Calculated properties

At the r2SCAN level, PbSb2O6-type strontium metaantimonate shows a static dielectric constant of 8.7.

At the PBEsol level, Al5GaP3As3 (space group P3m1) (+2% biaxial strain in the (0001) plane) (remark: doubtful) shows a static dielectric constant of 11.8.

At the PBE level, rhombohedral barium titanate (space group R3m) (+1% biaxial strain in the (0001) plane) shows a static dielectric constant of 29.8. In the lab, unstrained BaTiO3 (trigonal, R3m) shows a static permittivity of 500 (173 to 203 K, approximate, below 1e8 Hz).

At the PBEsol level, TiSiO4 (space group Cmmm) (-0.75% biaxial strain in the (010) plane) (remark: doubtful) shows a static dielectric constant of 57.9. When Ti0.5Si0.5O2 (alloy) is measured, the static permittivity is 23 (sol-gel film calcined at 600 C, 0.5 kHz to 13 MHz, approximate).